Simulation summary

formula; case; functional; remark; ⁷⁷Se isotropic hyperfine constant a_iso [MHz]; ⁷⁷Se dipolar hyperfine constant T (A∥ = A_iso + 2T) [MHz]
monoclinic hafnium dioxide; Se at the O position, charge -1, spin 1/2, on the O site with 3 Hf at a mean 2.08 Å, about C1 symmetry, nucleus: Se with 4 Hf at 2.45 to 2.96 Å and 3 O at 2.66 to 2.78 Å, part of the defect, 2.47 Å from the atom with the most spin; r2SCAN on HSE06 geometries; "the isotropic part lacks core polarization; in a test radical the isotropic part was over 25% off the all-electron value"; -15.1; -1.40
Si (silicon); Sb–Se complex (Sb_Si–Se_Si), charge 0, spin 1/2, about C3v symmetry, nucleus: Se with 3 Si at 2.42 Å, part of the defect, 2.42 Å from the atom with the most spin; r2SCAN on HSE06 geometries; "probably depends on the cell's size; the isotropic part lacks core polarization; in a test radical the isotropic part was over 25% off the all-electron value"; 745; 19.1